Calculated properties

Task: estimate the PBE0@PBE result for the (100) surface of K2PtH4 in I4/mmm, #139 (8.5 Å film).
Answer: E_vac − E_CBM 1.72 eV

Task: estimate the HSE06@PBE result for the (110) surface of cubic diamond (carbon) (7.5 Å film, hydrogen-capped).
Answer: E_vac − E_CBM 0.79 eV

Q: What does GGA-PBEsol give for the (11-20) surface of MgInAlO4 in R3m, #160 (8.2 Å film)?
A: The E_vac − E_CBM is 3.87 eV.

Task: estimate the GGA-PBEsol result for the (100) surface of stishovite (silica) (12.6 Å film).
Answer: E_vac − E_CBM 3.95 eV
In the lab, SiO2 (amorphous) shows an electron affinity of 0.9 eV (298 K).

Task: estimate the GGA-PBEsol result for the (11-20) surface of CdZnAsI in R3m, #160 (6.6 Å film).
Answer: E_vac − E_CBM 3.75 eV

Q: What does r2SCAN+rVV10 give for a 2D form of lanthanum oxyiodide (LaOI) in P4/nmm, #129 (2 layers)?
A: The E_vac − E_CBM is 2.99 eV.

Task: estimate the LDA result for the (001) surface of Na3SbS4 in I-43m (17.8 Å film).
Answer: E_vac − E_CBM 4.16 eV

Q: What does PBE+D3(BJ) give for the (11-20) surface of InGaN2 in P3m1 (10.1 Å film)?
A: The E_vac − E_CBM is 4.41 eV.